Simulation summary

Compound  Space group  Functional  Logarithmic average phonon frequency ω_log [meV]  λ × mean-squared phonon energy [meV²]
ThSbSe  P4/nmm, tetragonal  PBEsol  11.5  47